Computed values

Calculations on NbAl3 (I4/mmm) (D022 structure, in tension along [110], other stresses relaxed) with r2SCAN yield an ε_trans (⊥ load, ⊥ [001]) at ε_axial = +1% of -0.1 %, an ε_trans (⊥ load, ⊥ [001]) at ε_axial = +2.5% of -0.2 %, an ε_trans (⊥ load, ⊥ [001]) at ε_axial = +5% of -0.4 %, an ε_trans (⊥ load, ⊥ [001]) at ε_axial = +7.5% of -0.5 %, an ε_trans (⊥ load, ⊥ [001]) at ε_axial = +10% of -0.7 % and an ε_trans (⊥ load, ⊥ [001]) at ε_axial = +12.5% of -0.9 %.